compound  system  method  remark  g(EF) for cation layer 7 [per eV per cation]  g(EF) for cation layer 8 [per eV per cation]
shorted metal-ferroelectric-metal structure of Pca2_1 Hf0.5Zr0.5O2(001) with Ti(0001) as top and bottom electrodes  8 cation planes thick, ordered alloy, hcp Ti strained to fit the film, abrupt single-domain model, polarization counted from cubic fluorite, planes counted from the interface that the polarization points away from  r2SCAN+rVV10  not checked against measurements; the film became distorted at an interface  0.039  0.22
a shorted capacitor of polar (Pca21) HfO2 (001) between W(110) electrodes  8 cation planes thick, bcc W strained to fit the film, abrupt single-domain model, polarization counted from cubic fluorite, with 1/2 O removed for each outermost cation at its top interface, polarized away from the top interface, planes counted from the interface that the polarization points away from  r2SCAN+rVV10  not checked against measurements  0.0085  0.23